rhombohedral HfZrCN (space group R3m), O-on-C substitution, site fraction 1/7
functional: PBE
lattice constant a: 3.265 Å
unit-cell parameter c: 16.02 Å
average distance from the impurity site to the 6 nearest atoms: 2.377 Å
relative change in volume per atom: -0.406 %

B27 iron monoboride (001) surface, 4.0 Å thick film
functional: PBE
electron work function: 4.74 eV
lab value: FeB (Pnma): work function = 3.6 eV